Calculated properties

When Hf4N3 in C2/m is calculated with HISS, the calculated energy gap is 0.00 eV.

When Cd₂Hg₂SeTe₃ in Amm2, #38 is calculated with r2SCANh, the calculated energy gap is 0.49 eV.

We ran r2SCAN+rVV10 on LiMgLa₂Rh₂Si₄ in C222, #21 and found that its DOS within ~0.2 eV of E_F is 0.588 states/eV per atom.

We ran DFT (LDA) on Ba₂CaRuO₆ in I4/m, #87 (remark: not the ground state) and found that its calculated energy gap is 0.00 eV.

When BaSrZr₂O₆ in Amm2, #38 (biaxially strained by -1% in the (100) plane) is calculated with rigid-ion Morse (force field) (remark: doubtful), the strain energy is 4.109 meV per atom and the average in-plane stress (σ_xx + σ_yy)/2 (tensile > 0) is -4.645 GPa.

When Au₅Zn₃ in P4/mmm, #123 (at a pressure of 10 GPa) is calculated with DFT-HSE06, the DOS within ~0.2 eV of E_F is 0.180 states/eV per atom.

We ran BEEF-vdW on Rb₂NaCoH₆ in P-3m1, #164 and found that its bulk modulus B is 14 GPa.

When InAl3Sb3As in P3m1 (+2% biaxial strain in the (11-20) plane, other dimensions held) is calculated with CAM-B3LYP (remark: doubtful: the cell isn't fully relaxed), the strain energy is 5.670 meV per atom and the average in-plane stress (σ_xx + σ_yy)/2 (tensile > 0) is 2.242 GPa.

We ran DFT (LDA) on HgGeSe in P3m1, #156 and found that its R(589 nm) is 67.05 %, its refractive index at a wavelength of 589 nm is 4.795, its Im(ñ) at 589 nm is 4.962, its refractive index at a wavelength of 193 nm is 0.870, its Im(ñ) at 193 nm is 1.859 and its lowest Γ-point phonon frequency excluding acoustic modes (imaginary reported as negative) is 95.68 cm-1.

When GdCoPb5 in P4/mmm is calculated with DFT-r2SCAN, the magnetic moment is 1.20 μB per atom.

We ran DFT-HSE06 on K₂Li₂HfS₄ in C2/m, #12 (shear strain of +2.25% between the [010] and [001] directions) and found that its calculated energy gap is 2.46 eV.

We ran GAM on Fe₂NiPdTe₈ in C2/m, #12 and found that its magnetic moment is 0.21 μB per atom.